Computed values

ordered Mg0.5Zn0.5Te in I-42d, Al incorporated on the Zn sublattice (Al_Zn) by HSE06 → transition level ε(1+/1−) measured from the VBM 2.43 eV, transition level ε(1+/1−) measured down from the CBM 0.36 eV
SrCuSbOSe2 in P21/m, Se vacancy, site 2e at 0.12 0.25 0.86 by HSE06 (remark: further charges may be stable) → transition level ε(2+/0) measured from the VBM 0.91 eV, transition level ε(2+/0) measured down from the CBM 0.95 eV